Task: estimate the RPBE//rev-vdW-DF2 result for the loss of one I atom from adsorbed HfI<sub>4</sub> to the Hf/N-terminated HfN(100) surface, leaving HfI<sub>3</sub>* and I* (remark: this method puts whole depositions too far uphill).
Answer: ΔE<sub>r</sub> (each adsorbed species calculated separately) 0.16 eV

Q: What does r2SCAN+rVV10//rev-vdW-DF2 give for NH* → H* + N* on Si/Ti-terminated Ti<sub>5</sub>Si<sub>3</sub>(0001) (remark: not checked against measurements; run without spin, with rev-vdW-DF2's change with spin added; the program warned about an electronic state; an adsorbed atom has sunk below the surface)?
A: The ΔE<sub>r</sub> (each adsorbed species calculated separately) is -2.84 eV.

Task: estimate the optB88-vdW//rev-vdW-DF2 result for the SiH<sub>3</sub>Cl* → SiH<sub>3</sub>* + Cl* step on Ni/Si-terminated NiSi(111) carrying 1.9 preadsorbed N,N'-dimethylacetamidinate (Me-amd) ligands per nm² (1.54 nm² cell, Me-amd: N,N'-dimethylacetamidinate) (remark: not checked against measurements; an adsorbed state may be short-lived; the layer rearranges into a higher form than its reference, and a lower one may exist; the search may have missed a lower arrangement of the layer).
Answer: ΔE<sub>r</sub> (each adsorbed species calculated separately) -0.81 eV

Task: estimate the optB88-vdW//rev-vdW-DF2 result for CF<sub>2</sub>CCHC(CF<sub>2</sub>)O* → CFCCHC(CF<sub>2</sub>)O* + F*, Al/Cu-terminated θ-CuAl<sub>2</sub>(101) (remark: not checked against measurements; the surface itself rearranges).
Answer: ΔE<sub>r</sub> (each adsorbed species calculated separately) -1.62 eV

Task: estimate the RPBE//rev-vdW-DF2 result for the reaction Al(CH3)* → Al* + CH3* on Al-terminated D023-ZrAl3(110) (remark: this method puts whole depositions too far uphill).
Answer: ΔE<sub>r</sub> (each adsorbed species calculated separately) 0.17 eV

Q: What does RPBE//rev-vdW-DF2 give for the reaction Ti(CH3)2(Cp)* → Ti(CH3)(Cp)* + CH3* on Si/Ti-terminated C54-TiSi2(131) (axes a < b < c) (remark: this method puts whole depositions too far uphill)?
A: The ΔE<sub>r</sub> (each adsorbed species calculated separately) is -0.57 eV.

Q: What does rev-vdW-DF2 give for the reaction MoCp2Cl2* → MoCp2Cl* + Cl* on Mo(110) (remark: this method puts whole depositions too far uphill; an adsorbate's ring lies on the surface, and has nearly left its metal)?
A: The ΔE<sub>r</sub> (each adsorbed species calculated separately) is -3.29 eV.

Task: estimate the rev-vdW-DF2//r2SCAN+rVV10 result for the etch step (*Si)(*SiH)SiH2 → the surface without it + SiH2(g) (SiH2 leaving; once the site has reacted with 1 H2) on hydrogen-terminated silicon (110) with one Si-H bond per top-layer atom (1.25 nm² surface cell) (remark: r2SCAN+rVV10 missed its lab check on desorption).
Answer: reaction energy ΔE with the products at infinite separation 3.03 eV